[r2SCAN+rVV10 with HSE06 band edges] MoO3-II in P21/m: p-type pinning level above the valence band edge = 1.45 eV
[r2SCAN with HSE06 band edges] AgBa2Si3 in Fddd: p-type pinning level above the valence band edge = -0.60 eV, n-type pinning energy below the conduction band minimum = -0.99 eV
[r2SCAN+rVV10 with HSE06 band edges] Cd2HgS3 in Cc: p-type pinning level above the valence band edge = 0.00 eV, n-type pinning energy below the conduction band minimum = -0.53 eV
[r2SCAN with HSE06 band edges] CaLi2GeO4 in I-42m: p-type pinning level above the valence band edge = 0.85 eV, n-type pinning energy below the conduction band minimum = 1.29 eV